According to r²SCAN+rVV10, the reaction O-Fe(iPr-amd)* + H2 → O-FeH* + HiPr-amd (co-reactant's ligand exchange; following O-H* + Fe(iPr-amd)2 → O-Fe(iPr-amd)* + HiPr-amd; the grafted Fe is bonded to one O and one OH of the surface; iPr-amd = N,N'-diisopropylacetamidinato) on α-cristobalite SiO2(101) surface with a single-silanol density of 4.9 nm⁻² (lateral cell area of 1.63 nm²) (remark: not checked against measurements) has an E_ads before reaction (negative = bound) of -0.08 eV, a reaction energy with both reactants and products at infinite separation of 1.42 eV, a reaction energy to the adsorbed product state, referenced to the separated reactants, before desorption of -0.27 eV and an E_des of the gaseous product of 1.69 eV.